Formula; System; Method; Remark; Adsorbate-induced vacuum level shift relative to the adsorbate-free surface [eV]
Si(110), with one H on each top Si atom; reacted acetylacetone (enol) (turned into C5H9O2 (with H from the slab, on Si)), coverage 0.80 per nm²; r2SCAN on r2SCAN+rVV10 geometries; other products may be lower; -0.26
OH-terminated α-cristobalite SiO2(101) bearing 4.9 single Si–OH groups per square nanometer; adsorbed product of the step O-SiMe2(NMe2)* + H → O-SiMe(NMe2)* + CH4 (earlier: SiMe2(NMe2)2 binds at O-H and loses NMe2 as HNMe2), areal coverage of 0.61 per square nanometer; r2SCAN on r2SCAN+rVV10 geometries; the product may have lower forms; -0.47
hydroxylated α-Al2O3(0001), with 15.3 bridging OH per nm²; adsorbed product of the step O-H* + Hf(NEt2)4 → O-Hf(NEt2)3* + HNEt2, coverage 0.73 per nm²; r2SCAN on r2SCAN+rVV10 geometries; the product may have lower forms; 0.59
AlN(0001) with 75% OH and 25% H2O on the top-layer Al sites; reacted HfCl4 (split into Cl3Hf (on O) and Cl (with no bond to the surface)), areal coverage of 1.00 per square nanometer; r2SCAN on r2SCAN+rVV10 geometries; "the slab has an unscreened polarization field; the surface is metastable, as it has a lower form; other products may be lower"; 1.79
amorphous HfO2 with a surface OH density of 6.7 nm⁻²; intact adsorbed MeCHO, areal coverage of 0.84 per square nanometer; r2SCAN on r2SCAN+rVV10 geometries; "one small patch, and a learned potential made the glass; a bond of the surface opens"; 0.20
amorphous InGaZnO4 with 6.9 OH per nm²; intact adsorbed SiF4, coverage 0.86 per nm²; r2SCAN on r2SCAN+rVV10 geometries; "one small patch, and a learned potential made the glass; the surface is metastable, as it has a lower form; a bond of the surface opens"; 0.68
β-Si3N4(0001) with 6.0 NH2 and 6.0 NH per nm²; reacted acetylacetone (enol) (split into C5H7O2 (with no bond to the surface) and H (on N)), coverage 0.67 per nm²; r2SCAN on r2SCAN+rVV10 geometries; other products may be lower; 0.52
hydroxylated (111)-oriented MgO slab with 13.1 bridged OH groups per nm²; adsorbed product of the step O-H* + MoO2Cl2 → O-MoO2Cl* + HCl, areal coverage of 1.09 per square nanometer; r2SCAN on r2SCAN+rVV10 geometries; the product may have lower forms; 2.86